Calculations on AlY2 (Pnma, orthorhombic) (r2SCAN structure, axes b < a < c) with HSE06 hybrid DFT yield a Sharvin conductance per unit area through the (111) plane of 0.286 ×10¹⁵ S/m². With DFT (PBEsol), we obtain for Tl5Y3 (Cmcm, orthorhombic) (r2SCAN structure, axes b < a < c) a Sharvin conductance per unit area through the (111) plane of 0.315 ×10¹⁵ S/m². With LAK, we obtain for ZrRhP (Pnma) (r2SCAN structure, axes b < a < c) (remark: its Fermi surface is small, so slight doping could change this greatly) a Sharvin conductance per unit area through the (111) plane of 0.0438 ×10¹⁵ S/m². Calculations on AuGa2 (Fm-3m) (r2SCAN structure) with HSE06 hybrid DFT yield a Sharvin conductance per unit area through the (001) plane of 0.701 ×10¹⁵ S/m², a Sharvin conductance per unit area through the (110) plane of 0.708 ×10¹⁵ S/m² and a Sharvin conductance per unit area through the (111) plane of 0.735 ×10¹⁵ S/m². Calculations on Ru2LaGe2 (I4/mmm, tetragonal) (r2SCAN structure) with LAK yield a Sharvin conductance per unit area through the (001) plane of 0.596 ×10¹⁵ S/m², a Sharvin conductance per unit area through the (100) plane of 0.335 ×10¹⁵ S/m², a Sharvin conductance per unit area through the (110) plane of 0.357 ×10¹⁵ S/m², a Sharvin conductance per unit area through the (101) plane of 0.394 ×10¹⁵ S/m² and a Sharvin conductance per unit area through the (111) plane of 0.365 ×10¹⁵ S/m². With DFT (PBEsol), we obtain for RhSi (Pnma, orthorhombic) (r2SCAN structure, axes b < a < c) a Sharvin conductance per unit area through the (111) plane of 0.325 ×10¹⁵ S/m². With r2SCAN+SOC, we obtain for pyrite-type RhSe2 (r2SCAN structure) a Sharvin conductance per unit area through the (001) plane of 0.589 ×10¹⁵ S/m², a Sharvin conductance per unit area through the (110) plane of 0.612 ×10¹⁵ S/m² and a Sharvin conductance per unit area through the (111) plane of 0.613 ×10¹⁵ S/m². Calculations on HfSn2 (P6222) (r2SCAN structure) with LAK yield a Sharvin conductance per unit area through the (0001) plane of 0.405 ×10¹⁵ S/m², a Sharvin conductance per unit area through the (10-10) plane of 0.483 ×10¹⁵ S/m², a Sharvin conductance per unit area through the (11-20) plane of 0.485 ×10¹⁵ S/m² and a Sharvin conductance per unit area through the (10-11) plane of 0.464 ×10¹⁵ S/m². Calculations on Al3Ni5 (Cmmm, orthorhombic) (with the a axis shorter than b) with LAK (remark: not checked against measurements) yield a Sharvin conductance per unit area through the (111) plane of 0.608 ×10¹⁵ S/m² and a direction-averaged specific Sharvin conductance of 0.588 ×10¹⁵ S/m². Calculations on Au2Bi (Fd-3m) (r2SCAN structure) with HSE06 hybrid DFT yield a Sharvin conductance per unit area through the (001) plane of 0.332 ×10¹⁵ S/m², a Sharvin conductance per unit area through the (110) plane of 0.346 ×10¹⁵ S/m² and a Sharvin conductance per unit area through the (111) plane of 0.343 ×10¹⁵ S/m². With r2SCAN+SOC, we obtain for Ni2BaP4 (I4/mmm, tetragonal) (r2SCAN structure) a Sharvin conductance per unit area through the (001) plane of 0.353 ×10¹⁵ S/m², a Sharvin conductance per unit area through the (100) plane of 0.369 ×10¹⁵ S/m², a Sharvin conductance per unit area through the (110) plane of 0.408 ×10¹⁵ S/m², a Sharvin conductance per unit area through the (101) plane of 0.386 ×10¹⁵ S/m² and a Sharvin conductance per unit area through the (111) plane of 0.404 ×10¹⁵ S/m². Calculations on CuY (Pm-3m, cubic) (r2SCAN structure) with r2SCAN meta-GGA yield a Sharvin conductance per unit area through the (001) plane of 0.603 ×10¹⁵ S/m², a Sharvin conductance per unit area through the (110) plane of 0.667 ×10¹⁵ S/m² and a Sharvin conductance per unit area through the (111) plane of 0.696 ×10¹⁵ S/m².